Calculated properties

We ran r²SCAN on a Ga atom (neighbours O at 1.81, 1.86, 1.88 and 1.90 Å; H at 2.10 Å; nearest metal Zn at 2.97 Å; 2.1 Å from the defect) at interstitial H (charge 0; as H on metal; nearest metals Zn at 1.7 Å, Ga at 2.1 Å, Zn at 2.8 Å, Ga at 3.2 Å and In at 3.4 Å) in amorphous InGaZnO4 (cooled at 3 K/ps) (remark: a learned potential made the glass; this form is never the stable one in HSE06) and found that its integrated s spin density within the atom's PAW sphere is -0.005 electrons, its p-projected spin density integrated over the atomic PAW sphere is -0.007 electrons and its on-site d spin population (PAW sphere) is 0.006 electrons.